DFT results

1. ScHf3Al8 in P3m1, #156, Sn dopant on an Al site (Sn_{Al}) (site 3 of 4), 1 out of 24: PBEsol D(E) averaged from about 0.4 eV below to about 0.4 eV above E_F 0.399 states/eV per atom
2. YRh5SnP2 in P4/mmm, #123, neutral N at an interstitial site (N_{i}), 36-site supercell: LDA D(E) averaged from about 0.4 eV below to about 0.4 eV above E_F 0.432 states/eV per atom
3. MgRh6SiAs3 in P-6m2, #187: PBEsol D(E) averaged from about 0.4 eV below to about 0.4 eV above E_F 0.451 states/eV per atom
4. FeSi2 in P4/mmm, Zr substituting for Fe, 1 in 8: r²SCAN (remark: doubtful) D(E) averaged from about 0.4 eV below to about 0.4 eV above E_F 0.306 states/eV per atom, spin polarisation in the vicinity of the Fermi level 10.92 %, total magnetic moment per cell 5.557 μ_B, maximum local spin moment 1.150 μ_B
5. Sc4Rh2CoPd in R-3m, #166, neutral antisite Co on the Pd sublattice (Co_{Pd}), 32-site supercell: HSE06 (remark: doubtful: the cells may be in different spin or electronic states, so their differences needn't come from the stated change) D(E) averaged from about 0.4 eV below to about 0.4 eV above E_F 0.332 states/eV per atom, total magnetic moment per cell 4.216 μ_B
6. TaRu2 in I41/amd, #141: PBEsol D(E) averaged from about 0.4 eV below to about 0.4 eV above E_F 0.922 states/eV per atom, modulus of rigidity (Hill average) 113.7 GPa, Hill-averaged Young's modulus 301.5 GPa, elastic stiffness c11 392.3 GPa, elastic stiffness c12 251.7 GPa, elastic stiffness c13 225.4 GPa
7. Ta4AuC2As in P-6m2, Si substituting for As, 1 in 4: r2SCAN+SOC D(E) averaged from about 0.4 eV below to about 0.4 eV above E_F 0.343 states/eV per atom
8. CdI2-type hafnium(IV) telluride, Sb dopant on a Te site (Sb_{Te}), 1 out of 18: HSE12s D(E) averaged from about 0.4 eV below to about 0.4 eV above E_F 0.160 states/eV per atom
9. Ba2ZrRuO6 in Fm-3m, #225: PBEsol D(E) averaged from about 0.4 eV below to about 0.4 eV above E_F 0.297 states/eV per atom, spin polarisation in the vicinity of the Fermi level -56.81 %, maximum local spin moment 1.175 μ_B
10. Au3Ag2 in I4/mmm, neutral Ag-on-Au antisite (next to 8 Ag and 4 Au), 25-atom cell: r2SCAN+SOC D(E) averaged from about 0.4 eV below to about 0.4 eV above E_F 0.244 states/eV per atom
11. MnAuCuAl in F-43m, #216: LDA (remark: doubtful) D(E) averaged from about 0.4 eV below to about 0.4 eV above E_F 0.360 states/eV per atom, spin polarisation in the vicinity of the Fermi level -18.12 %
12. Zr7TaC4N4 in Pm, #6, Bi dopant on a Zr site (Bi_{Zr}) (site 3 of 7), 1 out of 21: r²SCAN D(E) averaged from about 0.4 eV below to about 0.4 eV above E_F 0.281 states/eV per atom